Calculated properties

reaction TiCp2* → Ti(Cp)* + (Cp)* on Si/Ti-terminated C54-TiSi2(131) (axes a < b < c) / rev-vdW-DF2 / Ti-C distance in the transition state (breaking bond) 3.44 Å / magnitude of the transition state's imaginary frequency (rigid slab) 61 cm-1 / net Bader charge on the adsorbate in the transition state 0.08 e / zero-point correction to the forward barrier 0.02 eV